Computed values

formula; symmetry; system; method; remark; result
Pt4Ta; I4/m, #87; (001)-oriented surface, film thickness 11.7 Å; HSE06; -; density of states within about 0.2 eV of the Fermi level 0.499 states/eV per atom
Mg2Pd3Zn4; C2/m; (010) surface, 3.9 Å film; optB88-vdW; -; density of states within about 0.2 eV of the Fermi level 0.378 states/eV per atom
Fe7Co; I4/mmm; (100) surface, 9.9 Å film; PBEsol; -; "density of states within about 0.2 eV of the Fermi level 1.009 states/eV per atom; largest spin moment on one atom 2.673 μB"
Sn2Zn2Eu; P4/nmm, #129; (100)-oriented surface, film thickness 9.1 Å; PBEsol; -; "density of states within about 0.2 eV of the Fermi level 0.845 states/eV per atom; spin polarisation near the Fermi level 68.23 %; largest spin moment on one atom 6.892 μB"
Ag2Au2Sr; I4/mmm, #139; (100)-oriented surface, film thickness 8.3 Å; r²SCAN; doubtful; density of states within about 0.2 eV of the Fermi level 0.420 states/eV per atom
ZnNiRh4; C2/m, #12; (010)-oriented surface, film thickness 7.9 Å; HSE06; -; density of states within about 0.2 eV of the Fermi level 0.835 states/eV per atom
ZnRh2Ta; I4/mmm, #139; (100)-oriented surface, film thickness 10.2 Å; BLYP; -; density of states within about 0.2 eV of the Fermi level 0.739 states/eV per atom
V2Nb2CN3; P3m1, #156; (11-20)-oriented surface, film thickness 7.2 Å; r²SCAN; doubtful; "density of states within about 0.2 eV of the Fermi level 0.276 states/eV per atom; spin polarisation near the Fermi level 49.29 %; largest spin moment on one atom 1.366 μB"
ZnTi6As2; P-62m, #189; (10-10)-oriented surface, film thickness 17.8 Å; LDA; -; density of states within about 0.2 eV of the Fermi level 1.062 states/eV per atom
Rh2YB2C; I4/mmm, #139; (100)-oriented surface, film thickness 5.6 Å; PBEsol; -; density of states within about 0.2 eV of the Fermi level 0.403 states/eV per atom
Al2Cu; P21/m; (010) surface, 9.7 Å film; HSE06; doubtful; density of states within about 0.2 eV of the Fermi level 0.244 states/eV per atom
RuNb3; -; (010)-oriented film, ≈9-Å-thick layer, film plane {110} in the underlying cubic frame, outermost Nb exchanged for Ta; HSE06; -; density of states within about 0.2 eV of the Fermi level 0.618 states/eV per atom